DFT results

When orthorhombic Bi2 Ca2 Mg1 (Cmc2_1) (elements: metals) is calculated with r2SCAN+rVV10, the E_form of the lowest-energy stoichiometric antisite pair is 1.09 eV.
When Pd4SiSb (Pnma) is calculated with r2SCAN meta-GGA, the E_form of the lowest-energy stoichiometric antisite pair is 0.43 eV.
When orthorhombic Co2 Ga1 Nd2 (Immm) is calculated with r2SCAN meta-GGA, the E_form of the lowest-energy stoichiometric antisite pair is -0.05 eV.
We ran r2SCAN meta-GGA on zincblende gallium antimonide (F-43m) (elements: metals) and found that its E_form of the lowest-energy stoichiometric antisite pair is 1.39 eV.
When Ag2HgSnSe2S2 (C2) is calculated with r2SCAN+rVV10, the E_form of the lowest-energy stoichiometric antisite pair is 0.14 eV.
When orthorhombic Cu5 In1 La1 (Pnnm) (elements: metals) is calculated with r2SCAN meta-GGA, the E_form of the lowest-energy stoichiometric antisite pair is 0.83 eV.
When K3Au3Sb2 (R-3m) is calculated with r2SCAN+rVV10, the E_form of the lowest-energy stoichiometric antisite pair is 1.52 eV.
We ran r2SCAN meta-GGA on orthorhombic Ge3 Ti2 (Cmce) and found that its E_form of the lowest-energy stoichiometric antisite pair is 1.88 eV.
When La2Rh3Sn5 (Ibam) is calculated with r2SCAN+rVV10, the E_form of the lowest-energy stoichiometric antisite pair is 1.83 eV.
We ran r2SCAN meta-GGA on orthorhombic Ag1 Ba1 La1 Te3 (Cmcm) (elements: metals) and found that its E_form of the lowest-energy stoichiometric antisite pair is 1.06 eV.
When Sc2Mn3Ir (C2/m) is calculated with r2SCAN meta-GGA, the E_form of the lowest-energy stoichiometric antisite pair is 0.55 eV.
When rock-salt PbTe (Fm-3m) is calculated with r2SCAN+rVV10, the E_form of the lowest-energy stoichiometric antisite pair is 2.87 eV.
We ran r2SCAN meta-GGA on tetragonal Ge1 Hg1 S4 Zn1 (I-4) (elements: metals) and found that its E_form of the lowest-energy stoichiometric antisite pair is 0.21 eV.
When monoclinic O5 Y2 Zr1 (P2_1/c) (elements: metals) is calculated with r2SCAN meta-GGA, the E_form of the lowest-energy stoichiometric antisite pair is 0.26 eV.
We ran r2SCAN+rVV10 on trigonal Ag2 Mg1 Te2 (P-3m1) (elements: metals) and found that its E_form of the lowest-energy stoichiometric antisite pair is 0.46 eV.
When tetragonal Bi1 Pt2 Sc5 (I4/mcm) is calculated with r2SCAN meta-GGA, the E_form of the lowest-energy stoichiometric antisite pair is 0.91 eV.